Calculated properties

The (10-12) surface of RhBO3 (space group P6322) was studied in r²SCAN, where its ionization potential (IP) equals 5.77 eV.